Calculated properties

Q: What does DD-r²SCANH with spin-orbit coupling give for cubic BaZrO3 [Pm-3m]?
A: The calculated Eg is 5.57 eV.
When it is measured, the band gap is 5.3 eV (cubic perovskite).

Task: estimate the r2SCAN meta-GGA result for the F6 Nb3 O6 Si1(100) surface [Im-3m, No. 229].
Answer: work function φ 5.17 eV